Computed values

compound	space group	system	functional	result
NaCl-type germanium monoarsenide	-	-	r2SCAN	mean atomic volume 19.4 A^3/atom
Na2CuSb	Cmcm	temperature: 300	r²SCAN+rVV10	κ_L,c(300 K) from DFT (r2SCAN) + phonon BTE 1.84 W/m·K
Ba8Be24O31	P-6	-	r2SCAN	mean atomic volume 11.0 A^3/atom
CoAl5Te3O18	C2/m	-	r2SCAN	shear modulus 145 GPa; modulus of elasticity in tension 359 GPa
Nb2B2C	R-3m	spin-orbit: if heavy	r2SCAN	logarithmic average phonon frequency ω_log in r2SCAN, including any spin-orbit correction 29.2 meV; clean-limit London penetration depth (r2SCAN, with any spin-orbit correction) 43 nm; ξ_clean (r²SCAN, incl. spin-orbit coupling correction, if any) 41 nm; relative width of the superconducting gap distribution on the Fermi surface in r2SCAN, with any spin-orbit coupling correction 37 %; λ⟨ω²⟩ (r2SCAN, with any SOC correction) 1358 meV²
TeSe5 (02-1) surface	P1	-	r²SCAN+rVV10	surface formation energy 0.23 J/m^2
MgCuSi	P63/mmc	-	r2SCAN	theoretical density 4.17 g/cm³; signed distance to the hull of all other phases (positive above) 106 meV atom⁻¹; atomization energy per atom 3.51 eV/atom; density of states at the Fermi energy 0.29 per eV per atom
CaLuHf2N4	Imma	-	r2SCAN	ρλ figure of merit 18.2 10⁻¹⁶ Ω m²; ρ_0λ along the optimal transport axis 17.4 10⁻¹⁶ Ω m²; worst-axis ρλ product 19.8 10⁻¹⁶ Ω m²; transport spin polarization (negative if minority spins dominate) 0.00 %